DFT results

With vdW-DF-cx, we obtain for TiSiSb in P4/nmm (remark: doubtful: it includes the strain energy of another functional's geometry) a formation energy of -0.52 eV/atom. With r2SCAN, we obtain for Ru substituting for Ta (site 4 of 4) in BaTa6O16 in Amm2 (16.7% Ru) an a of 3.862 Å, a b of 10.22 Å, a unit-cell parameter c of 15.08 Å, a ⟨d⟩ from the doped site to its 6 NNs of 1.958 Å and a relative change in volume per atom of -1.408 %. Calculations on the (10-10) surface of Ba5Ca in P-62m (6.4 Å film) with HSE06 (remark: doubtful: the cells may differ in a second way, such as a distortion that only some of them made, so their differences needn't come from the stated change) yield an electronic DOS in a window of about ±0.2 eV centered on the Fermi energy of 1.423 states/eV per atom. With r2SCAN+D4, we obtain for the (100) surface of CdZn4O5 in I-4 (3.7 Å film) a calculated band-gap energy of 1.61 eV.